Simulation summary

* cubic BN in #216, Be_B-C_B pair, charge 0, atom: C with 4 N at 1.46 to 1.52 Å, part of the defect: r²SCAN QTAIM atomic charge of C in the ground state 1.18 e
* the intermediate in the aqueous cleavage of the Si-H bond of Si(OH)-H on an edge of a ten-atom cage cut from silicon and capped with H, as on a (100) face (a cluster model of silicon) by HF with H3O⁺, 3 further explicit waters, etchant at 1 mol/L, its parts already together, associative path; at this point: adduct: ωB97M-V/SMD//B3LYP-D4 Si(central)–H(leaving) Wiberg index 0.93, IAO partial charge of the central Si 0.71 e, IAO charge on the leaving H -0.12 e, Wiberg bond order of the new Si–F bond 0.44
* hexagonal tantalum nitride TaN in #189, Ir_Ta defect, lowest-energy inequivalent site: r²SCAN net Bader charge of iridium -0.22 e, Ir magnetic moment 0 μ_B, V_rel 0.2 Å3, shortest Ir-N interatomic distance 2.11 Å, shortest Ir-Ta interatomic distance 2.42 Å
* Ni growth on Ni(111) by thermal ALD with Ni(iPr-dad)2, CH₃CH₂I and H₂ pulses, in that order, doses: 10 Pa for 2 s then 100 Pa for 10 s then 100 Pa for 10 s, with 5 s purges, iPr-dad: 1,4-diisopropyl-1,4-diazabutadiene: a mean-field microkinetic model on RPBE//rev-vdW-DF2 (worse than guessing on published processes) (remark: this model missed its lab check; the model has no sink for the precursor's carbon, so any that stays limits growth; no growth of Ni; that may be false, as this functional puts deposition too far uphill) net Ni atom uptake per ALD cycle at 100 °C 0.00 atoms/nm², net Ni atom uptake per ALD cycle at 200 °C 0.00 atoms/nm², net Ni atom uptake per ALD cycle at 300 °C 0.00 atoms/nm², net Ni atom uptake per ALD cycle at 400 °C 0.00 atoms/nm²
* the gas-phase dissociation Sc(NEtMe)2(OH) → Sc(NEtMe)2 + OH: PBE0-D3(BJ)//ωB97X-D3(BJ) (remark: not checked against measurements) bond cleavage energy at 0 K 5.35 eV
* cation–anion codoped Pca2₁ Hf₀.₅Zr₀.₅O₂ (Al on 6.25% of cation sites, H on 3.12% of anion sites), σ = 0, Hf₁₅Zr₁₅Al₂O₆₂H₂ SQS (one configuration), homogeneous P reversal through P4_2/nmc: r2SCAN+rVV10 (remark: not checked against measurements) polarisation switching barrier 52.8 meV per formula unit, ΔE between final and initial polarization states, E_final − E_initial, with dopants kept on their original sites 35.5 meV per formula unit, spontaneous polarization P_s (half the switched charge along c) 45.8 μC/cm²
* slab model of the orthorhombic Pbcn ZrO₂ (101) surface (free-standing, 5 cation layers), indices based on a 5.0 × 5.6 × 5.2 Å unit cell, bare surfaces: r2SCAN+rVV10 (remark: this method missed its lab check; the Pbcn crystal isn't quite a minimum; it may have no barrier to the lower form; only metastable) cation interlayer relaxation Δd_1,2 vs. bulk (counted from the higher-E_vac surface) -13.8 %, cation interlayer relaxation Δd_2,3 vs. bulk (counted from the higher-E_vac surface) 5.4 %, cation interlayer relaxation Δd_3,4 vs. bulk (counted from the higher-E_vac surface) 12.4 %, cation interlayer relaxation Δd_4,5 vs. bulk (counted from the higher-E_vac surface) -29.5 %
* amorphous In-Ga-Zn oxide (In:Ga:Zn = 1:4:1), Zn atom (bonded to 4 O; 3.86 Å from the defect) at interstitial H (charge -1; as H on metal; nearest metals In at 1.9 Å, Ga at 1.9 Å, Zn at 2.6 Å, Ga at 2.8 Å and Zn at 3.1 Å): HSE06 on r2SCAN geometries (remark: such values missed their lab check; a learned potential made the glass; usually not the lowest form at this charge; includes a lasting rearrangement of the glass) nuclear quadrupole coupling constant C_Q of ⁶⁷Zn 15.6 MHz